DFT results

- KCaAsO4 (space group #63): AFQMC on cohesion (against r²SCAN) change in cohesive energy on going from DFT to auxiliary-field QMC -0.01 eV atom⁻¹
- BaBe2(PO4)2 (space group P-3m1): AFQMC on cohesion (against r²SCAN) change in cohesive energy on going from DFT to auxiliary-field QMC -0.08 eV atom⁻¹
- MgGa2GeN4 (space group #121): AFQMC on cohesion (against r²SCAN) change in cohesive energy on going from DFT to auxiliary-field QMC 0.08 eV atom⁻¹
- stannite Cu2ZnSiS4 (space group #121): AFQMC on cohesion (against r²SCAN) change in cohesive energy on going from DFT to auxiliary-field QMC 0.02 eV atom⁻¹
- InAl3N4 (space group #8): AFQMC on cohesion (against r²SCAN) change in cohesive energy on going from DFT to auxiliary-field QMC 0.07 eV atom⁻¹
- Sr2ZnN2 (space group #139): AFQMC on cohesion (against r²SCAN+rVV10) change in cohesive energy on going from DFT to auxiliary-field QMC -0.26 eV atom⁻¹
- Li2PbO3 (space group #15): AFQMC on cohesion (against r²SCAN) change in cohesive energy on going from DFT to auxiliary-field QMC 0.15 eV atom⁻¹
- K2HgSnS4 (space group #121): AFQMC on cohesion (against r²SCAN) change in cohesive energy on going from DFT to auxiliary-field QMC 0.07 eV atom⁻¹
- cubic SrF2 (space group #225): AFQMC on cohesion (against r²SCAN) change in cohesive energy on going from DFT to auxiliary-field QMC -0.05 eV atom⁻¹
- SrCaAl4O8 (space group Imm2): AFQMC on cohesion (against r²SCAN) change in cohesive energy on going from DFT to auxiliary-field QMC -0.04 eV atom⁻¹
- K2HgSe2 (space group #139): AFQMC on cohesion (against r²SCAN) change in cohesive energy on going from DFT to auxiliary-field QMC 0.01 eV atom⁻¹
- SrBe2N2 (space group #140): AFQMC on cohesion (against r²SCAN) change in cohesive energy on going from DFT to auxiliary-field QMC -0.11 eV atom⁻¹
- CdAsP (space group I212121): AFQMC on cohesion (against r²SCAN) change in cohesive energy on going from DFT to auxiliary-field QMC 0.01 eV atom⁻¹
- LiAl5S8 (space group P-42m): AFQMC on cohesion (against r²SCAN) change in cohesive energy on going from DFT to auxiliary-field QMC 0.09 eV atom⁻¹
- GaAlAsP (space group Cc): AFQMC on cohesion (against r²SCAN) change in cohesive energy on going from DFT to auxiliary-field QMC 0.07 eV atom⁻¹
- MgScAlO4 (space group #160): AFQMC on cohesion (against r²SCAN) change in cohesive energy on going from DFT to auxiliary-field QMC -0.05 eV atom⁻¹
- Sr3Al2O6 (space group #12): AFQMC on cohesion (against r²SCAN) change in cohesive energy on going from DFT to auxiliary-field QMC -0.06 eV atom⁻¹
- Sr2ZnP2 (space group #139): AFQMC on cohesion (against r²SCAN) change in cohesive energy on going from DFT to auxiliary-field QMC -0.09 eV atom⁻¹
- LiBeAs (space group #129): AFQMC on cohesion (against r²SCAN+rVV10) change in cohesive energy on going from DFT to auxiliary-field QMC -0.14 eV atom⁻¹
- Sc2TiO5 (space group #63): AFQMC on cohesion (against r²SCAN) change in cohesive energy on going from DFT to auxiliary-field QMC -0.15 eV atom⁻¹
- Mg3ZnS4 (space group P-43m): AFQMC on cohesion (against r²SCAN+rVV10) change in cohesive energy on going from DFT to auxiliary-field QMC -0.11 eV atom⁻¹
- InAlN2 (space group Pmc21): AFQMC on cohesion (against r²SCAN) change in cohesive energy on going from DFT to auxiliary-field QMC 0.08 eV atom⁻¹
- Mg5SeS4 (space group #166): AFQMC on cohesion (against r²SCAN) change in cohesive energy on going from DFT to auxiliary-field QMC 0.02 eV atom⁻¹
- KSbS2 (space group #15): AFQMC on cohesion (against r²SCAN) change in cohesive energy on going from DFT to auxiliary-field QMC 0.07 eV atom⁻¹